Calculated properties

formula  space group  case  functional  remark  result
HfSnSe2Te2  -  two-dimensional crystal, under an in-plane biaxial strain of +4.8%  DFT-PBE  doubtful  N(E) within ~0.2 eV of EF 0.331 states/eV per atom
SbZn3  Pm-3m  at the lattice parameters of TiZn3  DFT (LDA)  -  N(E) within ~0.2 eV of EF 0.289 states/eV per atom
RuNiCu  Fmm2  P = 15 GPa  DFT-r2SCAN  -  N(E) within ~0.2 eV of EF 1.212 states/eV per atom; ⟨vF⟩ 3.026 10⁵ m/s
HgSnSe3  P3m1  uniaxial strain ∥ [11-20]: +3.6%, transverse dimensions constant  PBE+D3(BJ)  -  N(E) within ~0.2 eV of EF 0.488 states/eV per atom; strain energy 6.156 meV per atom; tension-positive uniaxial stress 2.128 GPa